compound & space group & case & theory & remark & result \\
\hline
Cu1 Pt7 & Fm-3m & tin substitutional on copper (SnCu), sublattice concentration 1/4 & OFR2 & doubtful & DOS within ~0.4 eV of E$_{F}$ 1.101 states/eV per atom \\
YZr3Cu2 & P4mm & - & BEEF-vdW & - & DOS within ~0.4 eV of E$_{F}$ 0.881 states/eV per atom \\
In1 O2 Ti4 Zn1 & P-6m2 & - & PBEsol & - & DOS within ~0.4 eV of E$_{F}$ 0.648 states/eV per atom \\
A15 Nb$_{3}$Au & - & neutral niobium-site vacancy (VNb), supercell size: 32 atoms & r2SCAN & doubtful: the average over energy may be far from the value at the Fermi level itself, and can even change the other way & DOS within ~0.4 eV of E$_{F}$ 1.025 states/eV per atom \\
Ca3Zn8In3 & C2/m & Cd substituting for In (8-fold site), 1 in 6 & MVS & - & DOS within ~0.4 eV of E$_{F}$ 0.360 states/eV per atom \\
BaCa2La3Ge3Sn3 & C2 & - & HSE06 & - & DOS within ~0.4 eV of E$_{F}$ 0.535 states/eV per atom \\
Ru6Pt & P-3m1 & Ni substituting for Pt, 12.5% Ni & PBEsol & - & DOS within ~0.4 eV of E$_{F}$ 0.899 states/eV per atom \\
TiSn2PtSe8 & P1 & neutral Se interstitial, 24-atom cell & optB88-vdW & - & DOS within ~0.4 eV of E$_{F}$ 0.298 states/eV per atom \\
Co1 Ni1 Ti1 Zn1 & I-4m2 & iridium substitutional on cobalt (IrCo), sublattice concentration 1/8 & r2SCAN & - & DOS within ~0.4 eV of E$_{F}$ 0.516 states/eV per atom \\
Ga1 Ni1 Pd1 Sc1 & F-43m & - & PBEsol & - & DOS within ~0.4 eV of E$_{F}$ 0.589 states/eV per atom \\
Pt3PdTe8 & C2/m & - & optB88-vdW & - & DOS within ~0.4 eV of E$_{F}$ 0.376 states/eV per atom \\
Ti4C3O & Cmmm & - & LDA & - & DOS within ~0.4 eV of E$_{F}$ 0.329 states/eV per atom \\
Mo2 S8 Ta1 W1 & Pm & - & rVV10 & - & DOS within ~0.4 eV of E$_{F}$ 0.264 states/eV per atom \\
Ga7 La1 Zn5 & C2 & - & r²SCAN+SOC & doubtful & DOS within ~0.4 eV of E$_{F}$ 0.336 states/eV per atom \\
Sr2MgCu3As4 & C222 & Au substituting for Cu (5-fold site), 1 in 9 & PBEsol & - & DOS within ~0.4 eV of E$_{F}$ 0.153 states/eV per atom \\
Au1 Si1 Y1 & P6$_{3}$mc & - & HSE06 & - & DOS within ~0.4 eV of E$_{F}$ 0.350 states/eV per atom \\
Ta$_{2}$AlC MAX phase & - & - & HISS+SOC & - & DOS within ~0.4 eV of E$_{F}$ 0.259 states/eV per atom \\
Al1 Sn1 V6 & Pm-3 & - & optB88-vdW & - & DOS within ~0.4 eV of E$_{F}$ 1.372 states/eV per atom; DOS spin polarization near E$_{F}$ -8.80 %; largest on-site spin moment 0.249 Bohr magnetons \\
Ag3 Au1 Ba2 Sn4 & P-4m2 & neutral barium-site vacancy (VBa), supercell size: 30 atoms & r2SCAN & - & DOS within ~0.4 eV of E$_{F}$ 0.477 states/eV per atom \\
Ge1 Ni4 Si11 Zr12 & P1 & - & HSE06 & - & DOS within ~0.4 eV of E$_{F}$ 0.356 states/eV per atom \\
Cr1 Fe1 Mo1 & Cmmm & - & r²SCAN+SOC & doubtful & DOS within ~0.4 eV of E$_{F}$ 0.641 states/eV per atom; largest on-site spin moment 2.742 Bohr magnetons; largest orbital moment magnitude on any atom 0.049 Bohr magnetons \\
rutile VO2 & P42/mnm & - & PBEsol & - & DOS within ~0.4 eV of E$_{F}$ 0.546 states/eV per atom; DOS spin polarization near E$_{F}$ 69.23 %; largest on-site spin moment 1.015 Bohr magnetons \\
Ga1 N1 Ti2 & P6$_{3}$/mmc & tantalum substitutional on titanium (TaTi), sublattice concentration 1/16 & r2SCAN & - & DOS within ~0.4 eV of E$_{F}$ 0.410 states/eV per atom \\
Cu1 Ga4 Rh3 Sr2 & P-4m2 & neutral rhodium on the gallium site (RhGa) (site 3 of 3), supercell size: 30 atoms & HSE06 & - & DOS within ~0.4 eV of E$_{F}$ 0.421 states/eV per atom \\